Computed values

Formula; Space group; Method; Remark; Mixing energy relative to Al and In in the Fm-3m structure [meV/atom]
Al3In; Pm-3m; r²SCAN; doubtful: it includes the strain energy of another functional's geometry; 170.9